Computed values

Fr2NbSeICl4 (space group I4mm) by DFT (r2SCAN) -> static εr 6.7
Cs2PdSe2 (space group Immm) by DFT-PBEsol (remark: doubtful) -> static εr 10.3